Simulation summary

| compound | space group | system | method | remark | result | expt. |
|---|---|---|---|---|---|---|
| Ba2ClP | R-3m | neutral Cl on the P site, 28-atom supercell | LDA | - | mean radial displacement of the defect's first coordination shell (positive outward) 0.114 Å; greatest distance moved by any host atom 0.114 Å | - |
| Mo2S6W | Cm | - | MACE-MPA-0+D3(BJ) (machine-learned potential) | - | cell volume per atom 17.6 Å^3/atom | - |
| (0001)-oriented ε-iron surface | - | film thickness 3.8 Å | LDA (VWN) | doubtful | electronic density of states near the Fermi level (within about 0.2 eV) 1.918 states/eV per atom | - |
| In6N5P | P3m1 | neutral N vacancy defect (site 4 of 5), 36-atom supercell | LDA | - | electronic density of states near the Fermi level (within about 0.4 eV) 0.131 states/eV per atom | - |
| (101)-oriented BaMn2Sb2 surface | I4/mmm | film thickness 8.4 Å | PBEsol | not the ground state; doubtful | electronic density of states near the Fermi level (within about 0.2 eV) 0.664 states/eV per atom | - |
| (001)-oriented calcium iodide surface | Pnnm | film thickness 11.4 Å | HSE06@PBE | - | computed band gap 4.67 eV | bulk CaI2 (P-3m1): band gap 6.0 eV |
| AlAs10Ga8In | P-4 | - | GFN1-xTB (tight binding) | - | cell volume per atom 23.9 Å^3/atom | - |
| ordered Sc0.75In0.25N | Pmmm | - | HSE06 | - | computed maximum gap around the Fermi energy 1.672 eV; computed energy of the lowest unoccupied state relative to the highest occupied state 1.672 eV | - |
| (010)-oriented AsGaInP surface | Cm | film thickness 4.1 Å | PBE+D3 | doubtful: it includes the strain energy of another functional's geometry | surface energy 0.54 J/m2 | - |
| TiMoSi2 | Pmn21 | - | SevenNet-l3i5 (machine-learned potential) | - | E_f -0.58 eV per atom | - |
| (10-10)-oriented molybdenum diboride surface | P63/mmc | film thickness 10.1 Å | PET-OMAD-S (machine-learned potential) | - | surface energy 3.09 J/m2 | - |
| Mg8S3Se4Te | R-3m | - | HSE06 | - | computed band gap 2.21 eV | - |